Simulation summary

compound, symmetry, case, theory, volume [Å³ per atom]
titanium nickel silicide Ti7NiSi8, Cm, +1.6% biaxial strain in the (100) plane, MACE-MPA-0 (machine-learned potential), 14.8
In2Al5Sb7, I-4m2, -, PBEsol, 30.8